DFT results

When SnK2Cl6 in Fm-3m (uniaxially strained by +2.4% along [110], zero transverse strain) is calculated with PW91 (remark: doubtful), the hole mass (harmonic mean over directions) is 1.698 m_e.